* Al3Mn4W (P4/mmm, No. 123): r²SCAN average Bader volume of W 15.1 Å³, average Bader volume of Mn 15.4 Å³, average Bader volume of Al 9.7 Å³
* ZnCu2Sc (Fm-3m, No. 225): r²SCAN average Bader volume of Sc 10.4 Å³, average Bader volume of Cu 16.1 Å³, average Bader volume of Zn 15.0 Å³
* RuNiAgF6 (P-31c, No. 163): r2SCAN+U ΔHf -1.8 eV/atom
* V2Se3 (P21/m, No. 11): r²SCAN V 3d electron count per atom (filled states) 3.7, DOS-weighted average of E − EF over occupied V 3d states -2.15 eV, Se 4p electron count per atom (filled states) 4.6, DOS-weighted average of E − EF over occupied Se 4p states -3.57 eV
* SnIn2Au4 (R-3m, No. 166): r²SCAN Sn 5s electron count per atom (filled states) 1.7, DOS-weighted average of E − EF over occupied Sn 5s states -7.00 eV, Sn 5p electron count per atom (filled states) 2.5, DOS-weighted average of E − EF over occupied Sn 5p states -3.66 eV
* HgCuRb2Br6 (P21/c, No. 14): r2SCAN+U+rVV10 modulus of the copper nuclear quadrupole coupling e²Qq/h 42.4 MHz, highest ν_NQR(Cu) 21.2 MHz
* HfRhGa2 (Cmcm): r²SCAN average Bader volume of Hf 14.5 Å³, average Bader volume of Rh 19.7 Å³, average Bader volume of Ga 15.2 Å³
* NbSrP (P4/nmm, No. 129): r2SCAN+rVV10 mean Bader charge on strontium atoms 1.03 e, mean Bader charge on niobium atoms 0.73 e, mean Bader charge on phosphorus atoms -1.76 e
* BiBaLiS3 (P21/m, No. 11): r2SCAN shifted to the HSE06 gap+SOC refractive index in the long-wavelength limit 2.73, high-frequency dielectric constant ε∞ 7.44, RI at 589 nm 3.19, Δn (long-wavelength limit) 0.143, birefringence Δn at 589 nm 0.298, photon energy hν at the 1 per micron onset of direct absorption 1.96 eV
* PrGeSi (Imma, No. 74): r²SCAN bulk modulus 76 GPa
* Ba3P6O6N8 (P-3, No. 147): r²SCAN C11 226 GPa, C12 70.3 GPa, C13 40.5 GPa, C33 141 GPa, C44 46.4 GPa, C14 18.2 GPa
* AlIn3Ir2Ca2 (Cm, No. 8): r²SCAN Ca 3d PDOS at EF (states/eV/Ca atom) 0.30, Ir 5d PDOS at EF (states/eV/Ir atom) 0.46, In 5s PDOS at EF (states/eV/In atom) 0.060, In 5p PDOS at EF (states/eV/In atom) 0.47, Al 3p PDOS at EF (states/eV/Al atom) 0.42
* BaAgPuO5 (C2/c): r2SCAN+U energy above the convex hull 98 meV per atom, calculated density 6.72 g/cm3
* PdRhLa2 (Amm2, No. 38): r²SCAN resistivity–mean free path product along the worst axis 19.0 ×10⁻¹⁶ Ω m²
* C13H13CuN3O3 (P21, No. 4): r2SCAN+rVV10 shifted to the HSE06 gap photon energy hν at the 1 per micron onset of direct absorption 3.06 eV, theoretical energy difference ΔE (absorption onset minus band gap) 0.04 eV, photon energy hν at the 10 per micron onset of direct absorption 4.83 eV, absorption coefficient at 589 nm from direct transitions 0.00 per μm, limiting efficiency of a 0.5-micrometre-thick solar cell based on the direct absorption spectrum 2.7 %
* Pt2As (C2/m, No. 12): r²SCAN volume 17 Å³/atom